Simulation summary

| Compound | Symmetry | System | Theory | Remark | Surface energy γ [J m⁻²] |
|---|---|---|---|---|---|
| AsSe2 | P21 | (21-2) surface | r2SCAN+rVV10 | - | 0.2 |
| Ba3MgRe2O9(11-20) slab | P-3m1 | - | r2SCAN meta-GGA | - | 1.2 |
| CdIn4Sb4S(11-20) slab | R3m | - | r2SCAN+rVV10 | - | 0.5 |
| CdIn2Se2S2(310) slab | F-43m | - | r2SCAN+rVV10 | - | 0.6 |
| Zr3SiC2(20-21) slab | P63/mmc | - | r2SCAN meta-GGA | - | 2.0 |
| CdGeO3(110) slab | C2/c | - | r2SCAN meta-GGA | - | 0.8 |
| Ag3Au2Sn(013) slab | Fddd | - | r2SCAN meta-GGA | - | 0.7 |
| BiScO4(010) slab | Cmmm | - | r2SCAN meta-GGA | - | 0.7 |
| TaMo2Be2(201) slab | P4/mbm | - | r2SCAN meta-GGA | - | 3.3 |
| ZnTiN2(110) slab | Pna21 | - | r2SCAN meta-GGA | may be polar | 1.8 |
| TaMn3Pd12(001) slab | P4/mmm | - | r2SCAN meta-GGA | - | 1.6 |
| Cd5TeS4(211) slab | I-4 | - | r2SCAN+rVV10 | - | 0.7 |
| Ba4SrBi3O12(100) slab | Im-3m | - | r2SCAN meta-GGA | perhaps lowered by a distortion | 0.8 |
| Y3HgS(103) slab | Pnma | - | r2SCAN meta-GGA | - | 1.1 |
| Zr6C2N(110) slab | P42/mnm | - | r2SCAN meta-GGA | - | 2.1 |
| Sn6SiO8 | F-43m | (210) surface | r2SCAN meta-GGA | - | 0.5 |